DFT results

When CdMgSSe in Pmm2, No. 25 is calculated with GW (G0W0 from PBE), the theoretical minimum direct energy gap is 2.735 eV.
When double perovskite Ba2CoMoO6 is calculated with LDA, the net magnetic moment μ is 0.30 μB/atom.